First-principles data

DFT-PBEsol predicts that a hexagonal Mn3Zr3Ge2Si(10-10) slab in #189 (5.7 Å slab) has a magnetic moment of 0.7 Bohr magnetons per atom.

DFT-HSE06 predicts that trigonal PbFe2Ba3O9 in #164 has a magnetic moment of 0.5 Bohr magnetons per atom.

MS1 predicts that a tetragonal Pt5Cr(110) slab in #123 (5.7 Å slab) (remark: doubtful: the cells may differ in a second way, such as a distortion that only some of them made, so their differences needn't come from the stated change) has a magnetic moment of 0.4 Bohr magnetons per atom.

DFT-PBEsol gives a tetragonal Al5Fe3(110) slab in #123 (4.1 Å slab) a magnetic moment of 0.7 Bohr magnetons per atom.

rVV10 gives NiPSe3 in C2/m (remark: not the ground state) a magnetic moment of 0.3 Bohr magnetons per atom.

r2SCAN+rVV10 predicts that orthorhombic Co5Ta in #65 has a magnetic moment of 1.1 Bohr magnetons per atom.

DFT-HSE06 predicts that tetragonal FeGa7N in #107 has a magnetic moment of 0.4 Bohr magnetons per atom.

DFT-PBEsol predicts that Li2TlMnBr6 in P-1 has a magnetic moment of 0.4 Bohr magnetons per atom.

DFT-PBEsol predicts that a cubic MnCrVSi(110) slab in #216 (4.0 Å slab) (remark: doubtful) has a magnetic moment of 0.6 Bohr magnetons per atom.

HISS predicts that the (110) surface of Sc4NbCo5 in P4/mmm (8.7 Å film) has a magnetic moment of 0.3 Bohr magnetons per atom.

DFT-PBEsol predicts that a rhombohedral Ni4Co3Fe(11-20) slab in #160 (6.1 Å slab) has a magnetic moment of 1.3 Bohr magnetons per atom.

DFT (LDA) gives a full-Heusler SnCo2Ti(110) slab (8.5 Å slab) a magnetic moment of 0.0 Bohr magnetons per atom.

HISS gives the (001) surface of Cr2Ta2C3 in C2/m (9.7 Å film) a magnetic moment of 0.7 Bohr magnetons per atom.

r2SCAN+SOC gives zircon-type HoPO4 a magnetic moment of 0.7 Bohr magnetons per atom.

DFT-PBEsol predicts that an orthorhombic InMoO4(010) slab in #65 (13.6 Å slab) (remark: doubtful: the cell isn't fully relaxed) has a magnetic moment of 0.1 Bohr magnetons per atom.

LDA+U predicts that orthorhombic CuCoC8N12 in #65 (remark: not the ground state; doubtful) has a magnetic moment of 0.2 Bohr magnetons per atom.

rVV10 gives an atomically thin sheet of trigonal Ga2CrS4 in #164 (1L nanosheet) a magnetic moment of 0.3 Bohr magnetons per atom.

DFT-PBEsol predicts that the (010) surface of MnFe2Co3 in Cmmm (4.0 Å film) has a magnetic moment of 2.3 Bohr magnetons per atom.

BEEF-vdW predicts that tetragonal RhCs2F4Cl2 in #139 has a magnetic moment of 0.1 Bohr magnetons per atom.

DFT-PBEsol gives a cubic PuB12(001) slab in #225 (3.7 Å slab) a magnetic moment of 0.4 Bohr magnetons per atom.

DFT-r2SCAN predicts that orthorhombic PtFe3Mn in #42 (remark: doubtful: the cells may differ in a second way, such as a distortion that only some of them made, so their differences needn't come from the stated change) has a magnetic moment of 2.4 Bohr magnetons per atom.

DFT-HSE06 predicts that a trigonal CoScCs2Br6(10-10) slab in #164 (19.7 Å slab) has a magnetic moment of 0.2 Bohr magnetons per atom.

DFT-PBEsol gives a hexagonal PbCdEu(11-20) slab in #186 (10.0 Å slab) a magnetic moment of 2.3 Bohr magnetons per atom.

DFT-HSE06 gives a rhombohedral V3PO7(11-20) slab in #160 (12.0 Å slab) a magnetic moment of 0.5 Bohr magnetons per atom.

DFT-HSE06 predicts that a thin film exposing the (110) face of Co5Ir4 (~11 Å thick ({100} of the parent cubic lattice), outermost Co replaced by Ni) has a magnetic moment of 1.1 Bohr magnetons per atom.

r2SCAN+D3(BJ) gives rhombohedral VSe2 in #160 a magnetic moment of 0.3 Bohr magnetons per atom.

DFT-PBEsol predicts that orthorhombic Ag14NiCo in #65 has a magnetic moment of 0.1 Bohr magnetons per atom.

DFT-r2SCAN predicts that a tetragonal RhIr2Cr(100) slab in #139 (7.5 Å slab) has a magnetic moment of 0.5 Bohr magnetons per atom.

DFT-r2SCAN predicts that YRuO3 in Pnma has a magnetic moment of 0.2 Bohr magnetons per atom.

HSE12 gives a tetragonal IrCs2Cl4Br2(100) slab in #139 (3.7 Å slab) a magnetic moment of 0.1 Bohr magnetons per atom.

DFT-HSE06 gives the (100) surface of Pt2Ni5 in C2/m (11.9 Å film) a magnetic moment of 0.8 Bohr magnetons per atom.

DFT-r2SCAN predicts that a hexagonal Ni3Co(11-20) slab in #187 (7.4 Å slab) has a magnetic moment of 1.0 Bohr magnetons per atom.